At the PBEsol + defect scattering theory level, Mn(Co) in CoSi2 (Fm-3m) (remark: not checked against measurements; the functionals differ widely) shows a residual resistivity per atomic percent in the dilute limit of 5.82 μΩ cm per at.%.

At the RPBE + defect scattering theory level, v(Os) in OsSi (Pm-3m) (remark: not checked against measurements; may not be converged with the cell's size; spin-orbit coupling would change it) shows a residual resistivity per atomic percent in the dilute limit of 4.09 μΩ cm per at.%.